First-principles data

At the DFT-PBE level, MgO2Pb [#129] shows a volume of 15.4 Å³ per atom.